| crystal | space group | system | theory | remark | result |
|---|---|---|---|---|---|
| beta-N$_{4}$Si$_{3}$ | P6$_{3}$/m, hexagonal | P–O defect pair (P$_\text{Si}$–O$_\text{i}$), charge -1 | DFT-r2SCAN | - | Bader atomic charge at a single N site (distance to defect centre: 5.6 Å) -2.32 e |
| B2 AlIr | Pm$\bar{3}$m, cubic | averaged over orientations, single crystal with fully diffuse surfaces | r²SCAN + a Boltzmann size-effect model | not checked against measurements; its bulk resistivity comes from a calculation that missed its lab check | resistivity at 295 K for a film thickness of 5 nm 23.7 μΩ-cm; resistivity at 295 K for a film thickness of 10 nm 15.1 μΩ-cm; resistivity at 295 K for a film thickness of 20 nm 10.1 μΩ-cm; resistivity at 295 K for a film thickness of 50 nm 6.42 μΩ-cm |
| reaction AlH3(N(CH3)3)* → AlH2(N(CH3)3)* + H* on Al/Ni-terminated NiAl(110) precovered with 6.4 Cl per nm² | - | 0.94 nm² cell | r²SCAN+rVV10//rev-vdW-DF2 | the same calculation in rev-vdW-DF2 missed its lab check on clean surfaces' barriers; the layer rearranges into a higher form than its reference, and a lower one may exist; the search may have missed a lower arrangement of the layer | forward activation barrier from the adsorbed reactant 0.24 eV; E$_{TS}$ relative to the gas-phase reactant -2.77 eV; coverage-induced shift of the transition-state energy from its clean-surface value, both relative to the gas phase -0.52 eV |
| TiO$_{2}$ (rutile phase, 8-f.u. supercell, 1 Ti replaced with Si) | - | (101) film clamped to the lattice of SnO2, space group P1, the ideal rutile cell's axes, single domain at 0 K and fixed strain | r²SCAN+rVV10 with PBEsol's Born charges and ε∞ | this method missed its lab check; the cell is polar, so this may be a frozen ferroelectric's response; undoped rutile TiO2 comes out much too soft | average static permittivity ⟨ε$_{s}$⟩ 81.7; static relative permittivity along the film normal 54.4; static relative permittivity along the a axis 80.5; zero-frequency dielectric constant for E ∥ b 83.3; c-axis static κ 81.3 |
| Al/Co-terminated CoAl(110) with adsorbed CH$_{3}$N(C)CHCH$_{2}$N(CH$_{2}$)CH$_{2}$ | - | - | r²SCAN+rVV10//rev-vdW-DF2 | the same calculation in rev-vdW-DF2 missed its lab check; the slab's lower magnetic state isn't used | formation energy referenced to gas-phase CH$_{4}$, NH$_{3}$ and H$_{2}$ 6.87 eV |
| calcium- and hafnium-codoped wurtzite GaN, with 12.5% and 12.5% of cation sites occupied, respectively | - | stress-free, one quasi-random Ga36Ca6Hf6N48 cell | HSE06 on r²SCAN+rVV10 geometries | this method missed its lab check | theoretical energy gap (counting any defect levels) 2.39 eV |
| dissociation of adsorbed HCN into adsorbed CN and H on Rh(211) | - | - | harmonic transition-state theory on optB88-vdW//rev-vdW-DF2 | the same calculation in rev-vdW-DF2 missed its lab check on barriers | base-10 logarithm of the forward reaction rate constant in s⁻¹ at 200 °C 10.3; base-10 logarithm of the forward reaction rate constant in s⁻¹ at 300 °C 10.8; base-10 logarithm of the forward reaction rate constant in s⁻¹ at 400 °C 11.3; log10 of the site-normalized backward rate constant in s⁻¹ at unit coverages, 300 °C 6.5; log₁₀ of the surface reaction probability per collision from the gas phase at 300 °C 0.0 |
| wurtzite GaN with Hf on 18.8% of the cation sites and compensating vacancies on 6.25% of the cation sites | - | stress-free, one quasi-random Ga36Hf9N48 cell | DFT-r2SCAN | not checked against measurements | κ$_{⊥}$ (static, perpendicular to c, fixed strain) 10.52; ε$_{zz}$ (static, z ∥ c) at constant strain 15.18 |
| the gas-phase dissociative electron attachment e⁻ + CoCl(tmeda) → CoCl⁻ + tmeda | - | tmeda: tetramethylethylenediamine | ωB97M-V//ωB97X-D3(BJ) | not checked against measurements | E$_{th}$ (thermochemical, 0 K) 0.78 eV |
| oxygen vacancy near the a-SiO$_{2}$/β-Ga$_{2}$O$_{3}$($\bar{2}$01) interface | - | 1.0 Å into the β-Ga2O3 from interface 1, total charge +1, reaction: H in the O vacancy → the vacancy + H on a nearby anion | DFT-r2SCAN | one path at one site in one model; only H's modes are counted; not checked against measurements | zero-point energy correction to the forward activation energy, with hydrogen -0.088 eV; zero-point vibrational energy (ZPVE) correction to the forward barrier height, deuterium case -0.062 eV; zero-point energy correction to the reverse barrier for hydrogen -0.172 eV; ZPE correction to the reverse activation energy (D) -0.121 eV; ZPE correction to the reaction energy (H) 0.084 eV; ΔZPE of reaction for D 0.059 eV |
| C | Fd-3m | Al on C's site next to O on C's site, charge +1, atom: Al with 1 O at 1.75 Å and 3 C at 1.76 Å, part of the defect | PBEsol ΔSCF on r²SCAN geometries | such values missed their lab check, which had only other elements | Al 2p core-level binding energy shift relative to substitutional Al on the C site in charge state -1 3.10 eV |
| polar orthorhombic (Pca21) Hf$_{0.5}$Zr$_{0.5}$O$_{2}$ with La on 12.5% of the cation sites and compensating vacancies on 3.12% of the O sites | - | stress-free, one quasi-random Hf14Zr14La4O62 cell | DFT (LDA) | - | orientationally averaged static dielectric constant, clamped cell 27.1; static dielectric tensor component ε$_{11}$ at fixed strain, with 1 along the long axis a 23.0; clamped static relative permittivity along b 26.6; ε$_{33}$^S (static, polar axis c) 31.5 |
| amorphous SiO2 with 4.1 OH per nm², carrying the product of O-H* + RuCpEt(CO)2 → O-Ru(C5H5)(CO)2* + C2H6 | - | H2 adsorbed, 1.45 nm² cell | optB88-vdW//r²SCAN+rVV10 | not checked against measurements; one patch of a glass that a learned potential made; the precursor's own reaction is doubtful; the slab has a lower form | adsorption energy of the intact molecule, negative when bound -0.11 eV |
| SiH3N(C(CH3)(NCH(CH3)2))(CH(CH3)2) adsorbed on Ni-terminated δ-Ni2Si(100) (axes b < a < c) | - | - | detailed balance with unit sticking on rev-vdW-DF2 | this method missed its lab check on binding energies | log10(k$_{des}$/s⁻¹) at 200 °C -9.3; log10(k$_{des}$/s⁻¹) at 300 °C -4.2; log10(k$_{des}$/s⁻¹) at 400 °C -0.6 |
| Ge(100)-(2×1), with one H on each dimer atom | - | (dimethylamino)trimethylsilane adsorbed, 1.28 nm² cell | transition-state theory on HSE06-D3(BJ)//r²SCAN+rVV10 | not checked against measurements | common logarithm of k$_{des}$ in s⁻¹ for the molecularly adsorbed species leaving intact at 150 °C 11.0; common logarithm of k$_{des}$ in s⁻¹ for the molecularly adsorbed species leaving intact at 250 °C 12.2; common logarithm of k$_{des}$ in s⁻¹ for the molecularly adsorbed species leaving intact at 350 °C 12.9 |
| Zn_Al at the Σ5 (210)[001] STGB in L1₂ Al$_{3}$Sc | - | substituting for Al 2.2 Å from the boundary plane, one solute atom per 1.12 nm² | DFT-r2SCAN | not checked against measurements | solute segregation energy, referenced to a substitutional site in bulk Al$_{3}$Sc (negative values favour segregation) -0.25 eV |
| the reaction C2H2* → 2 CH* on N-terminated ε-TaN(10-11) | - | - | harmonic transition-state theory on RPBE//rev-vdW-DF2 | a much lower path may exist | base-10 logarithm of the forward reaction rate constant in s⁻¹ at 200 °C -10.3; base-10 logarithm of the forward reaction rate constant in s⁻¹ at 300 °C -6.2; base-10 logarithm of the forward reaction rate constant in s⁻¹ at 400 °C -3.3; log10 of the site-normalized backward rate constant in s⁻¹ at unit coverages, 300 °C -11.6; log₁₀ of the surface reaction probability per collision from the gas phase at 300 °C 0.0 |
| In-Ga-Zn oxide (amorphous, 3:1:2 metal atomic ratio) | - | O atom (neighbours Zn at 1.93 Å (which has 5 O), In at 2.10 Å (6 O), In at 2.16 Å (5 O), In at 2.21 Å (5 O)), defect-free, quenched sample 3, 1 eV broadening, energy scale calibrated to ZnO's measured peak | LAK with a full core hole on r²SCAN geometries | such values missed their lab check; a learned potential made the glass | rising-edge energy at 0.25 Mb in the O K-edge absorption spectrum 531.77 eV; center of mass of the O K-edge XAS spectrum between 528 and 548 eV 538.70 eV; 1st peak energy in O K-XANES (of 4 peaks) 533.2 eV; O K-edge NEXAFS peak energy (2nd peak out of 4) 534.9 eV; O K-edge photoabsorption peak location (no. 3 of 4) 539.5 eV; E$_{peak}$ (O K-edge XAS, peak 4 of 4) 544.4 eV |
| Si–Si scission by OH⁻(aq) at SiH$_{2}$-Si in a Si(100) cluster model (edge site, H-terminated Si10 cage) | - | 3 further explicit waters, etchant at 1 mol/L, associative path | ωB97M-V/SMD//B3LYP-D4 | this method missed its lab check | gas-phase electronic contribution to the activation free energy at 25 °C -101.0 kJ/mol; implicit solvation term in ΔG‡ (25 °C) 81.4 kJ/mol; contribution of the zero-point energy change to the free energy of activation at 25 °C 11.7 kJ/mol; thermal enthalpy part of the Gibbs energy barrier at 25 °C -2.5 kJ/mol; entropic component of the activation free energy (−TΔS, 25 °C) 60.7 kJ/mol |
| unimolecular decomposition IF$_{7}$⁻ → F⁻ + IF$_{6}$ in vacuum | - | - | ωB97M-V//ωB97X-D3(BJ) | not checked against measurements; unsure, as CCSD(T) disagrees | fragmentation energy at 0 K 3.01 eV |
| V_O defect in amorphous In-Ga-Zn oxide, In/Ga/Zn = 2/1/1 | - | 171-atom sample no. 7, Fermi level at the conduction band minimum, against ½O2 | DFT-HSE06 | a learned potential made the glass; not checked against measurements | formation energy at the most stable site in charge state +2 1.63 eV; formation energy at the most stable site in charge state 0 2.18 eV |
| hydroxylated m-ZrO$_{2}$($\bar{1}$11) surface (4.5 bridging OH/nm²) | - | reaction O-H* + Hf(OtBu)4 → O-Hf(OtBu)3* + tBuOH (Hf(OtBu)4 = tetrakis(tert-butoxo)hafnium), 1.33 nm² cell | r²SCAN+rVV10 | - | Bader charge of the reacting H atom at the transition state 0.63 e; Bader charge of the reacting Hf atom at the transition state 2.70 e |
| the gas-phase reaction Mo(thd)3 + H2 → MoH(thd)2 + Hthd | - | thd: 2,2,6,6-tetramethyl-3,5-heptanedionato | ωB97M-V//PBE0-D3(BJ) | not checked against measurements; the saddle lies below the separated products; oxidative addition wasn't searched | ΔH^‡ at 298 K for one step, referenced to isolated reactants 138.8 kJ/mol; activation Gibbs energy ΔG‡ at 298 K and 1 bar for a single step, with separated reactants as the zero of energy 173 kJ/mol; activation Gibbs energy ΔG‡ at 500 K and 1 bar for a single step, with separated reactants as the zero of energy 198 kJ/mol; activation Gibbs energy ΔG‡ at 700 K and 1 bar for a single step, with separated reactants as the zero of energy 224 kJ/mol |
| the reaction MoO(NH2)Cl3* → MoO(NH2)Cl2* + Cl* on Mo/N-terminated β-Mo2N(001) | - | - | r²SCAN+rVV10//rev-vdW-DF2 | this method puts whole depositions too far uphill | reaction energy E$_{rxn}$, non-interacting separate adsorbates -0.85 eV |
| gas-phase ion-pair formation e⁻ + AuMe(CO) → AuMe⁻ + CO⁺ + e⁻ | - | - | PBE0-D3(BJ)//ωB97X-D3(BJ) | not checked against measurements | E$_{th}$ (thermochemical, 0 K) 14.95 eV |
| an isolated pair of neutral S and Ca atoms | - | lowest electronic state found, head-on collision, by centre-of-mass energy | scalar-relativistic r²SCAN | not checked against measurements | closest-approach distance at 1000 eV 0.4492 Å; closest-approach distance at 3000 eV 0.2908 Å |
| substitutional Ag on the In site in freestanding InSe monolayer | - | - | r²SCAN+rVV10 | - | ground-state charge for electron chemical potential at midgap 0.00 e |
| O adatom on Ru(0001) precovered with 9.8 CO per nm² | - | 1.02 nm² cell | optB88-vdW//rev-vdW-DF2 | the same calculation in rev-vdW-DF2 missed its lab check on clean surfaces | formation energy referenced to gas-phase H$_{2}$O and H$_{2}$ -0.22 eV; adsorption energy difference from the bare surface (positive if weaker) 0.46 eV |
| CH$_{3}$CH* → CH$_{3}$* + CH* on Pt(111) | - | - | rev-vdW-DF2 | this method missed its lab check | forward activation barrier from the adsorbed reactant 1.15 eV |
| Cu(111) (clean surface) | - | reaction HfI4 → HfI3* + I* at a full inhibitor layer of acetic acid (bound by AcOH → C2H3O2* + ½ H2; 6.7 per nm²), less one molecule per cell,, 1.48 nm² cell | r²SCAN+rVV10 | not checked against measurements; from a constrained structure, not a true saddle; the inhibitors move aside, over an unknown barrier; the top may be a constrained point on the way into the layer | saddle-point energy relative to the isolated reactants -0.18 eV; increase in TS energy caused by the inhibitor, relative to the uninhibited surface, each at its best site 2.45 eV |
| In-Ga-Zn oxide (amorphous, 1:1:2 metal atomic ratio) | - | O atom (bonded to 2 In and 1 Zn; 3.79 Å from the defect) at an O vacancy holding one H (charge -1; as H on metal; the missing O was bonded to 1 In and 2 Zn; nearest metals Zn at 1.9 Å, Zn at 2.3 Å, Zn at 2.9 Å, In at 2.9 Å and Zn at 3.3 Å) | HSE06 on r²SCAN geometries | such values missed their lab check; a learned potential made the glass; it may ionize in a larger cell; metals trap two of the electrons, and in HSE06 such forms are almost never as stable as charge +1; includes a lasting rearrangement of the glass | ¹⁷O NMR quadrupolar coupling parameter C_Q -5.00 MHz |
| In-Ga-Zn oxide (amorphous, 3:1:1 metal atomic ratio) | - | O atom (neighbours Ga at 1.87 Å (which has 3 O), In at 2.07 Å (4 O), In at 2.17 Å (5 O); 2.15 Å from the defect) at an O vacancy (charge +1; the missing O was bonded to 2 In and 1 Ga; nearest metals Ga at 1.9 Å, In at 2.2 Å, In at 2.6 Å, In at 3.5 Å and In at 3.7 Å) | LAK on r²SCAN geometries | a learned potential made the glass; it may ionize in a larger cell; this form is never the stable one in HSE06 | atomic s spin population ρ$_{s}$ in the PAW sphere 0.012 electrons; spin-up minus spin-down p occupancy of the atom's PAW sphere 0.037 electrons |